Simulation summary

compound & space group & case & theory & volume [Å³ per atom] \\
\hline
PNO2F6 & No. 12 & under 1 GPa pressure & r2SCAN+rVV10 & 11 \\
Ag2GeSe2Te & Imm2 & - & r²SCAN & 28 \\
AlBN2 & No. 26 & ε_biax = -1.2% in the (100) plane & PET-OMat-S (machine-learned potential) & 8 \\
Tl4AsBi3 & P-43m & - & HISS & 37 \\